[GW (G0W0@PBE)] KNbO₂S (#99), +4.5% equibiaxial strain in (001): theoretical band gap Eg = 2.6 eV
[r2SCAN+rVV10] Pt₂SSeTe₂ (#6): volume = 22 Å^3/atom
[GGA-PBEsol] Li₂SrTaNbSe₇ (#65): ΔEf = -0.9 eV per atom
[PBE+U] AgNiCrF₆ (#15): a = 10.28 Å, lattice constant b = 10.50 Å, c lattice constant = 7.225 Å, lattice angle β of the conventional cell = 134.6 °